DFT results

[PBEsol ΔSCF on r²SCAN+rVV10 geometries] clean (111) surface of copper, surface Cu atom (bonded to H and 9 Cu, and to B of the adsorbate; 0.1 Å above the adsorbate-free surface's top heavy atom; one of 3 alike) beside intact adsorbed BH3, surface concentration Γ = 1.14 nm⁻² (remark: its lab check passed, but had no case like this): Cu 2p3/2 XPS peak position on a Fermi-referenced binding-energy scale calibrated with one measured line = 932.86 eV, Cu 2p3/2 chemical shift referenced to the substrate's own Cu 2p3/2 line = 0.04 eV